Formula, Space group, Functional, Remark, Energy of formation [eV per atom]
AlB3N4, Imm2, PET-OMat-S (machine-learned potential), doubtful: it includes the strain energy of another functional's geometry, -0.88
Hf3Zr2O10, I4/mmm, MACE-MPA-0 (machine-learned potential), -, -3.58
Li3SbO4, I4/mmm, DFT (PBE), -, -1.71
PtNiGa2, P4/mmm, DFT (PBE), -, -0.39